ClF3 adsorbate on Si(111) with a complete Si–CH3 termination layer, coverage 0.87 per nm², reacted: split into FCl (unbound), CH3F (with CH3 from the surface, unbound) and F (on Si), 2 Cl-F bonds opened / r2SCAN+rVV10 / net Bader charge on the adsorbate's original atoms: -1.59 e / vacuum level shift on adsorption: 0.60 eV
O3/Nb(110), clean surface, coverage 0.81 per nm², reacted: split into 3 × O (on Nb), 2 O-O bonds opened / r2SCAN+rVV10 / net Bader charge on the adsorbate's original atoms: -3.73 e / work function change on adsorption: -0.17 eV
InMe3 adsorbed on GaN(0001), with three F for every four top Ga atoms, coverage 0.95 per nm², reacted: split into InC2H6 (on F and Ga) and CH3 (on Ga), 1 In-C bond opened / r2SCAN+rVV10 (remark: the slab has an unscreened polarization field) / net Bader charge on the adsorbate's original atoms: 0.72 e / vacuum level shift on adsorption: -1.28 eV